We ran BEEF-vdW on rescaled rev-vdW-DF2 geometries on one Si atom filling a monovacancy 4.5 Å beneath the Ti(0001) surface (remark: the same calculation in rev-vdW-DF2 missed its lab check on pure metals; magnetic, but relaxed without spin) and found that its formation energy of substitutional Si on the Ti site (referenced to the elemental solids) is -1.63 eV.
When Nb_Ta in a-Ta2N (avg. over sites) is calculated with DFT (r2SCAN) (remark: not checked against measurements; a learned potential made the glass), the substitution energy relative to bulk Nb and bulk Ta is -0.09 eV.
When the NbSi2(10-12) slab with one Pt atom substituted at the Nb site 0.7 Å below its Si-terminated surface is calculated with RPBE on rescaled rev-vdW-DF2 geometries (remark: the same calculation in rev-vdW-DF2 missed its lab check on pure metals), the formation energy of substitutional Pt on the Nb site (referenced to the elemental solids) is -0.05 eV and the segregation energy ΔE_seg referenced to a like site 4.1 Å beneath the surface (negative values favour this site) is -1.50 eV.
We ran rev-vdW-DF2 on W in place of one Ti atom 2.2 Å below the TiN(100) surface (remark: this method missed its lab check on pure metals) and found that its formation energy of substitutional W on the Ti site (referenced to the elemental solids) is 3.40 eV and its segregation energy ΔE_seg referenced to a like site 4.2 Å beneath the surface (negative values favour this site) is -0.16 eV.
When a single S impurity on a lattice site in the uppermost plane of the stepped (10-15) surface of Ru is calculated with RPBE on rescaled rev-vdW-DF2 geometries (remark: the same calculation in rev-vdW-DF2 missed its lab check on pure metals), the substitution energy of S for Ru (S referenced to gas-phase H2S minus H2, Ru to solid Ru) is -1.48 eV and the segregation energy ΔE_seg referenced to a like site 3.9 Å beneath the surface (negative values favour this site) is -3.74 eV.
We ran rev-vdW-DF2 on the Ag_Si defect 3.1 Å beneath the Ni-terminated (100) surface of δ-Ni2Si (shortest axis b, longest axis c) (remark: this method missed its lab check on pure metals; the clean slab may be magnetic) and found that its formation energy of substitutional Ag on the Si site (referenced to the elemental solids) is 2.85 eV.
We ran RPBE on rescaled rev-vdW-DF2 geometries on one In atom filling a monovacancy 1.2 Å beneath the Rh(110) surface (remark: the same calculation in rev-vdW-DF2 missed its lab check on pure metals) and found that its reaction energy of In-for-Rh substitution by InH3 gas, with 3/2 H2(g) and solid Rh as by-products is -2.41 eV and its segregation energy ΔE_seg referenced to a like site 5.2 Å beneath the surface (negative values favour this site) is -0.52 eV.
When Cl in place of one Al atom 4.1 Å below the Al/Co-terminated CoAl(110) surface is calculated with BEEF-vdW on rescaled rev-vdW-DF2 geometries (remark: the same calculation in rev-vdW-DF2 missed its lab check on pure metals), the energy to replace one aluminum atom with chlorine, referred to gaseous HCl less half a molecule of H2 and to solid aluminum is 5.74 eV.